{"compound": "trigonal C4 Nb5 Zr1", "space_group": "P3m1, #156", "method": "PET-OMAD-S (machine-learned potential)", "lowest zone-centre optic mode frequency (negative when imaginary) [1/cm]": -53.27}
{"compound": "CdTeO4", "space_group": "Pmn21", "method": "PBEsol", "lowest zone-centre optic mode frequency (negative when imaginary) [1/cm]": 49.48}
{"compound": "orthorhombic Al5 Ir6 Zn1", "space_group": "Cmmm, #65", "method": "PET-MAD-S 1.6 (machine-learned potential)", "lowest zone-centre optic mode frequency (negative when imaginary) [1/cm]": 99.04}
{"compound": "tetragonal Al4 Co3 Cu1", "space_group": "P4/mmm, #123", "method": "MACE-MPA-0 (machine-learned potential)", "lowest zone-centre optic mode frequency (negative when imaginary) [1/cm]": 108.5}
{"compound": "hexagonal Cs1 Sb1 Sr1", "space_group": "P63/mmc, #194", "method": "MACE-MPA-0 (machine-learned potential)", "lowest zone-centre optic mode frequency (negative when imaginary) [1/cm]": 20.09}
{"compound": "tetragonal Au1 Pd6 Pt1", "space_group": "P4/mmm, #123", "method": "HSE06", "lowest zone-centre optic mode frequency (negative when imaginary) [1/cm]": 86.55}
{"compound": "Ti3Mo2Al", "space_group": "P4/mmm", "method": "PBEsol", "lowest zone-centre optic mode frequency (negative when imaginary) [1/cm]": 101.1}
{"compound": "rhombohedral Mo1 N5 Zr4", "space_group": "R-3m, #166", "method": "PET-OMat-S (machine-learned potential)", "lowest zone-centre optic mode frequency (negative when imaginary) [1/cm]": 101.9}
{"compound": "Ta2Ir5RuGe4", "space_group": "I4/mmm", "method": "MACE-MPA-0 (machine-learned potential)", "lowest zone-centre optic mode frequency (negative when imaginary) [1/cm]": 26.36}
{"compound": "SrCaTiO4", "space_group": "Cmcm", "method": "rigid-ion Morse (force field)", "lowest zone-centre optic mode frequency (negative when imaginary) [1/cm]": -65.90}
{"compound": "SnSi6C2Ge5", "space_group": "R3m", "method": "PET-OMAD-S (machine-learned potential)", "lowest zone-centre optic mode frequency (negative when imaginary) [1/cm]": 41.71}
{"compound": "CoAu4Cu5", "space_group": "P3m1", "method": "EAM (force field)", "lowest zone-centre optic mode frequency (negative when imaginary) [1/cm]": 19.31}
{"compound": "monoclinic Al3 Cu4", "space_group": "C2/m, #12", "method": "EAM (force field)", "lowest zone-centre optic mode frequency (negative when imaginary) [1/cm]": 108.8}
{"compound": "trigonal Au2 In3 Pd1 Pt6", "space_group": "P3m1, #156", "method": "MACE-MPA-0 (machine-learned potential)", "lowest zone-centre optic mode frequency (negative when imaginary) [1/cm]": 27.74}
{"compound": "Ag7Pb", "space_group": "Fm-3m", "method": "PBEsol", "lowest zone-centre optic mode frequency (negative when imaginary) [1/cm]": 54.12}
{"compound": "antiperovskite Cu4N", "method": "LDA", "lowest zone-centre optic mode frequency (negative when imaginary) [1/cm]": 87.92}
{"compound": "Ru4Pd5", "space_group": "I4/mmm", "method": "HSE06", "lowest zone-centre optic mode frequency (negative when imaginary) [1/cm]": 90.22}
{"compound": "orthorhombic Mg1 Ni2", "space_group": "Pnma, #62", "method": "HSE06", "lowest zone-centre optic mode frequency (negative when imaginary) [1/cm]": 69.79}
{"compound": "orthorhombic La2 Pd1 Pt1", "space_group": "Pmc21, #26", "method": "PET-OMat-S (machine-learned potential)", "lowest zone-centre optic mode frequency (negative when imaginary) [1/cm]": 49.44}
{"compound": "rhombohedral Cu3 Fe1 Ni3", "space_group": "R3m, #160", "method": "EAM (force field)", "lowest zone-centre optic mode frequency (negative when imaginary) [1/cm]": 50.82}
{"compound": "hexagonal Al1 Ga1 O7 Zn4", "space_group": "P63/mmc, #194", "method": "PBEsol", "lowest zone-centre optic mode frequency (negative when imaginary) [1/cm]": 28.56}
{"compound": "TiCuAl", "space_group": "Imma", "method": "MACE-MPA-0 (machine-learned potential)", "lowest zone-centre optic mode frequency (negative when imaginary) [1/cm]": 88.05}
{"compound": "orthorhombic Ca3 La1 Se4", "space_group": "Cmmm, #65", "method": "MACE-MPA-0 (machine-learned potential)", "lowest zone-centre optic mode frequency (negative when imaginary) [1/cm]": 73.64}
{"compound": "orthorhombic O4 P1 Rb2 Tl1", "space_group": "Imm2, #44", "method": "PBEsol", "lowest zone-centre optic mode frequency (negative when imaginary) [1/cm]": 25.93, "E_onset (α = 10 μm⁻¹) [eV]": 3.977, "reflectivity R(λ = 589 nm) [%]": 10.14, "refractive index n (λ = 589 nm)": 1.934, "absorption index k at 589 nm": 0.000, "refractive index n (λ = 193 nm)": 1.374}
{"compound": "monoclinic C7H10O5", "space_group": "P21, #4", "system": "P = 0.5 GPa", "method": "PET-MAD-S 1.6+D3(BJ) (machine-learned potential)", "lowest zone-centre optic mode frequency (negative when imaginary) [1/cm]": 49.39}
{"compound": "LiHfIrSn", "space_group": "F-43m", "method": "HSE06", "lowest zone-centre optic mode frequency (negative when imaginary) [1/cm]": 152.3}
{"compound": "tetragonal Ga1 Mn8", "space_group": "I4/mmm, #139", "method": "MACE-MPA-0 (machine-learned potential)", "lowest zone-centre optic mode frequency (negative when imaginary) [1/cm]": 95.08}
{"compound": "orthorhombic Li2 Si1 Te3", "space_group": "Imm2, #44", "method": "vdW-DF-C09", "lowest zone-centre optic mode frequency (negative when imaginary) [1/cm]": 35.76}
{"compound": "cubic Bi1 La6 Se8", "space_group": "Fm-3m, #225", "method": "PBEsol", "lowest zone-centre optic mode frequency (negative when imaginary) [1/cm]": 46.35}
{"compound": "C4H6N4O4", "space_group": "R-3", "system": "at 6 GPa", "method": "MACE-MPA-0+D3(BJ) (machine-learned potential)", "lowest zone-centre optic mode frequency (negative when imaginary) [1/cm]": 38.45}
{"compound": "orthorhombic Pu (plutonium)", "space_group": "Fddd, #70", "system": "+2.4% (010) biaxial strain", "method": "PBEsol", "lowest zone-centre optic mode frequency (negative when imaginary) [1/cm]": 137.2}
{"compound": "wurtzite CdO", "space_group": "P63mc", "method": "PBEsol", "lowest zone-centre optic mode frequency (negative when imaginary) [1/cm]": 54.49}